First-principles data

When the (10-10) surface of V2W [P63/mmc] (12.7 Å film) is calculated with DFT-PBEsol, the density of states within about 0.2 eV of the Fermi level is 0.909 states/eV per atom. We ran MS0 on Bi at the Sb position in Au$_2$Sr$_2$Sb [Immm, orthorhombic] (16.7% Bi) and found that its density of states within about 0.4 eV of the Fermi level is 0.426 states/eV per atom. We ran MACE-MPA-0 (machine-learned potential) on a neutral Co-on-Se antisite (site 3 of 6) in a sheet of PdCo2Ta4Se12 (38-atom cell, from the pure elements) and found that its formation energy is 3.53 eV. When a (10-10) film of Mn2Ge (about 14 Å thick, with Ti for the outermost Mn) is calculated with DFT-PBEsol, the density of states within about 0.2 eV of the Fermi level is 0.965 states/eV per atom, the spin polarisation near the Fermi level is -18.83 % and the largest spin moment on one atom is 2.361 μB. We ran MS1 on Ga$_{10}$NiCoSc$_2$ [P4/mmm, tetragonal] and found that its density of states within about 0.4 eV of the Fermi level is 0.325 states/eV per atom. When Ge substituting for Ga (next to 1 P and 3 Sb) in Ga8P3As2Sb3 [P3m1] (1 in 24) is calculated with DFT-r2SCAN, the substitution energy is 1.32 eV. When a (10-10) surface slab of In$_2$La$_6$Sb (about 8 Å thick (on the ordered crystal's own axes), with Ga for the outermost In) is calculated with DFT-PBEsol, the work function is 2.98 eV. We ran HISS+SOC on the (110) surface plane of LaCaS$_2$ [P4/mmm, tetragonal] (11.5 Å film) and found that its calculated band gap is 0.00 eV. We ran PET-OMat-S (machine-learned potential) on Al$_4$PtNi$_7$ [Pm, monoclinic] and found that its shear modulus (Hill average) is 64.37 GPa, its Young's modulus (Hill average) is 172.1 GPa, its highest zone-centre vibration of the computed cell is 364.8 cm⁻¹, its energy of mixing from Pt2Al and Ni2Al in the Pnma structure is -2.307 meV/atom, its Poisson's ratio (Hill average) is 0.337 and its longitudinal speed of sound in a polycrystal is 5.636 km/s. We ran r2SCAN+SOC on Pd9CuBi2 [P4/mmm] and found that its density of states within about 0.4 eV of the Fermi level is 0.640 states/eV per atom. When the (10-10) surface plane of AlCu$_2$Ca [P6$_3$/mmc, hexagonal] (7.3 Å film) is calculated with DFT-HSE06, the density of states within about 0.2 eV of the Fermi level is 0.478 states/eV per atom. When Hf at the Ti position in Ti$_2$CuTe$_4$ [I4$_1$/amd, tetragonal] (1 in 8) is calculated with DFT-HSE06 (remark: doubtful: the cells may be in different spin or electronic states, so their differences needn't come from the stated change), the density of states within about 0.4 eV of the Fermi level is 0.202 states/eV per atom, the spin polarisation near the Fermi level is 38.63 %, the net spin moment of the cell is 4.773 μB and the largest spin moment on one atom is 0.943 μB. When Na substituting for Ca in Ca2Ir3O8 [R-3m] (1 in 4) is calculated with SG4, the density of states within about 0.4 eV of the Fermi level is 0.609 states/eV per atom. We ran DFT-PBEsol on the (11-20) surface plane of Zn$_2$CuAg [R-3m, rhombohedral] (6.9 Å film) and found that its calculated band gap is 0.00 eV. When the (10-10) surface plane of Ga$_2$Co$_2$Ge [P-3m1, trigonal] (6.8 Å film) is calculated with WC, the calculated band gap is 0.00 eV. When Ga2Al2NP3 [R3m] is calculated with r2SCAN+D3(BJ), the electron effective mass is 0.16 m_e. When the (110) surface plane of Ag$_2$PtBa$_4$ [C2/m, monoclinic] (4.5 Å film) is calculated with DFT-PBEsol, the work function is 2.44 eV. When the (11-20) surface plane of Al$_4$PtRu [R-3m, rhombohedral] (6.2 Å film) is calculated with BEEF-vdW, the density of states within about 0.2 eV of the Fermi level is 0.502 states/eV per atom. We ran DFT-PBEsol on AlGa$_2$Pd$_4$Ca [R-3m, rhombohedral] and found that its bulk modulus is 89 GPa. When Cu$_6$ZrHf [Pmm2, orthorhombic] is calculated with DFT-PBEsol, the density of states within about 0.4 eV of the Fermi level is 0.486 states/eV per atom. When the (100) surface plane of Pt$_2$CoFe [I4/mmm, tetragonal] (3.8 Å film) is calculated with BEEF-vdW (remark: doubtful: it includes the strain energy of another functional's geometry), the surface energy is 2.06 J/m2. When Te at the Se position (site 1 of 3) in Sn$_3$TaS$_4$Se$_4$ [Pm, monoclinic] (1 in 8) is calculated with HSE06+D3(BJ), the substitution energy is 0.51 eV. When La4GaSn3 [Pmm2] is calculated with DFT-r2SCAN, the density of states within about 0.4 eV of the Fermi level is 0.777 states/eV per atom. We ran rVV10 on Bi$_4$CN$_{35}$ [P1, triclinic] and found that its largest spin moment on one atom is 0.219 μB.